Calculated properties

| compound | system | functional | remark | reactive adsorption energy from the gas (negative if exothermic) [eV] |
|---|---|---|---|---|
| NbCl₅ adsorbate on a bare m-HfO₂(1̄11) slab | coverage 0.76 per nm², reacted: split into NbCl4 (on Hf and O) and Cl (on Hf), 1 Nb-Cl bond opened | ωB97M-V//r2SCAN+rVV10 | not checked against measurements; other products may be lower | -3.97 |